DFT results

- IrTi6S2 (P-62m): HSE06 mean density of states in a window of roughly ±0.2 eV centred on EF 0.313 states/eV per atom
- GaBAs2 (R3m): r²SCAN theoretical bandgap energy 0.42 eV
- In4BPAs4 (Imm2): GFN1-xTB (tight binding) minimum optical phonon frequency ω_min at the Γ point (imaginary modes negative) -127.0 cm^-1
- PtBa4SeI2 (P2/m): r²SCAN calculated density 5.513 g/cm3, mean NN distance 3.252 Å, a-axis lattice constant 8.264 Å, cell parameter along the b axis 4.659 Å, cell length c 8.769 Å, lattice angle β of the conventional cell 106.0 deg